1. ordered Mg₀.₅Hg₀.₅Te (100) (space group Pmn2₁), d_slab = 11.5 Å: HISS+SOC electron affinity 3.7 eV
2. tin mercury selenide (SnHg₃Se₄) (space group Pmn2₁), (010) facet, d_slab = 15.0 Å: hybrid DFT (HSE06) electron affinity 3.6 eV